Simulation summary

Q: What does PBEsol give for a Bi-on-Sn substitution (BiSn) in MgAg2SnS4 (I-4) (1 out of 4)?
A: The lattice parameter along the a axis is 5.758 angstrom, the c lattice constant is 11.34 angstrom, the average nearest-neighbor distance at the 4-coordinate dopant site is 2.606 angstrom and the relative change in volume per atom is 1.299 %.

Q: What does PBEsol give for a Li-on-Zn substitution (LiZn) in ScZnInO4 (R3m) (14.3% Li substitution)?
A: The lattice parameter along the a axis is 3.393 angstrom, the c lattice constant is 26.33 angstrom, the average nearest-neighbor distance at the 4-coordinate dopant site is 2.106 angstrom and the relative change in volume per atom is -0.100 %.

Task: estimate the PBEsol result for TbLaCo4 (F-43m).
Answer: lattice parameter along the a axis 7.050 angstrom

Task: estimate the r2SCAN result for Ge2Sb2S5 (Cm).
Answer: lattice parameter along the a axis 12.28 angstrom, unit-cell parameter b 5.477 angstrom, c lattice constant 8.612 angstrom, crystal density 4.223 g/cc, mean nearest-neighbour (NN) spacing 2.484 angstrom and angle β between the conventional lattice vectors a and c 131.8 deg

Q: What does PBE give for a Co-on-Pt substitution (CoPt) in TiPtSi (F-43m) (1 out of 8)?
A: The lattice parameter along the a axis is 5.857 angstrom, the average nearest-neighbor distance at the 8-coordinate dopant site is 2.431 angstrom and the relative change in volume per atom is -1.909 %.

Task: estimate the PBE result for TaTe4 (C2/c).
Answer: lattice parameter along the a axis 9.381 angstrom, unit-cell parameter b 9.398 angstrom and c lattice constant 6.927 angstrom

Task: estimate the rVV10 result for an Al-on-Sn substitution (AlSn) (site 1 of 2) in ordered SnW0.5Mo0.5S4 (Pmm2) (1 out of 4).
Answer: lattice parameter along the a axis 3.394 angstrom, unit-cell parameter b 12.00 angstrom, c lattice constant 6.341 angstrom, average nearest-neighbor distance at the 6-coordinate dopant site 2.550 angstrom and relative change in volume per atom -0.965 %

Q: What does PBEsol give for a (10-10) thin film of NiTe (roughly 14 angstroms thick)?
A: The lattice parameter along the a axis is 3.994 angstrom, the unit-cell parameter b is 5.183 angstrom, the mean nearest-neighbour (NN) spacing is 2.580 angstrom and the distance between the outermost atomic planes is 12.39 angstrom.